Calculated properties

L21 ZnNi₂Ge, at the r2SCAN equilibrium geometry by r²SCAN+SOC => mean Fermi velocity 7.06 ×10⁵ m/s
rock-salt YP (space group Fm-3m), r2SCAN structure by DFT-PBEsol => mean Fermi velocity 6.78 ×10⁵ m/s
Hg₂Ca (space group P6/mmm), at the r2SCAN equilibrium geometry by DFT-r2SCAN => mean Fermi velocity 8.85 ×10⁵ m/s
Zn₄La (space group Cmcm), structure optimized with r2SCAN, axes chosen so that b > a > c by LAK => mean Fermi velocity 5.50 ×10⁵ m/s
half-Heusler MgNiBi (space group F-43m), r2SCAN structure by r²SCAN+SOC => mean Fermi velocity 6.66 ×10⁵ m/s
TiGeSb (space group P4/nmm), at the r2SCAN equilibrium geometry by DFT-HSE06 => mean Fermi velocity 6.72 ×10⁵ m/s
Au₂Sc (space group I4/mmm), at the r2SCAN equilibrium geometry by LAK => mean Fermi velocity 7.10 ×10⁵ m/s
IrSrGe₃ (space group I4mm), at the r2SCAN equilibrium geometry by LAK => mean Fermi velocity 6.87 ×10⁵ m/s
RhNiP (space group P6̄2m), at the r2SCAN equilibrium geometry by DFT-HSE06 => mean Fermi velocity 4.44 ×10⁵ m/s
PdBe5 (space group F-43m), r2SCAN structure by DFT-r2SCAN => mean Fermi velocity 5.30 ×10⁵ m/s
Li4La3Ge4 (space group Immm), r2SCAN structure, axes a < b < c by r²SCAN+SOC => mean Fermi velocity 4.30 ×10⁵ m/s
In₄Sr (space group I4/mmm), at the r2SCAN equilibrium geometry by DFT-HSE06 => mean Fermi velocity 11.2 ×10⁵ m/s
Ti2Rh6B (space group Fm-3m), r2SCAN structure by DFT-r2SCAN => mean Fermi velocity 4.70 ×10⁵ m/s
Co₂CaSi₂ (space group I4/mmm), at the r2SCAN equilibrium geometry by DFT-r2SCAN => mean Fermi velocity 5.65 ×10⁵ m/s
bcc V, at the r2SCAN equilibrium geometry by DFT-HSE06 => mean Fermi velocity 5.85 ×10⁵ m/s
L12 Pt₃Zr (space group Pm3̄m), at the r2SCAN equilibrium geometry by DFT-PBEsol => mean Fermi velocity 6.61 ×10⁵ m/s
Pd₄La₃ (space group R3̄), at the r2SCAN equilibrium geometry by DFT-PBEsol => mean Fermi velocity 3.21 ×10⁵ m/s
Bi₈Ni₈SI (space group P4), at the r2SCAN equilibrium geometry by DFT-r2SCAN => mean Fermi velocity 3.35 ×10⁵ m/s
LaNiSn (space group Pnma), r2SCAN structure, axes b < c < a by DFT-HSE06 => mean Fermi velocity 4.08 ×10⁵ m/s
YCBr (space group C2/m), r2SCAN structure, axes b < a < c by r²SCAN+SOC (remark: without dispersion, so weakly bound layers or chains may lie too far apart) => mean Fermi velocity 7.28 ×10⁵ m/s
GaCu₂Sr (space group R3̄m), at the r2SCAN equilibrium geometry by DFT-r2SCAN => mean Fermi velocity 8.62 ×10⁵ m/s
rock-salt ScBi (space group Fm-3m), r2SCAN structure by r²SCAN+SOC (remark: without dispersion, so weakly bound layers or chains may lie too far apart) => mean Fermi velocity 6.30 ×10⁵ m/s
HfIrGe (space group Pnma), r2SCAN structure, axes b < a < c by r²SCAN+SOC => mean Fermi velocity 2.87 ×10⁵ m/s
In₂PtBa (space group Cmcm), r2SCAN-relaxed structure, a < c < b by DFT-r2SCAN => mean Fermi velocity 6.34 ×10⁵ m/s